Computed values

Q: What does HSE06 on r2SCAN geometries give for an O atom (bonded to 2 In and 1 Ga; 3.48 Å from the defect) at an O vacancy holding one H (charge -1; as H on metal; the missing O was bonded to 2 Ga and 1 Zn; nearest metals In at 2.0 Å, In at 2.1 Å, In at 2.4 Å, Ga at 2.8 Å and Ga at 3.5 Å) in amorphous-phase InGaZnO4 (remark: such values missed their lab check; a learned potential made the glass; it may ionize in a larger cell; metals trap two of the electrons, and in HSE06 such forms are almost never as stable as charge +1)?
A: The C_Q(¹⁷O) is 5.27 MHz.